Computed values

According to PBE+D3(BJ), moncheite (platinum ditelluride) (remark: doubtful) has a D(E) averaged from about 0.4 eV below to about 0.4 eV above E$_{F}$ of 0.379 states/eV per atom.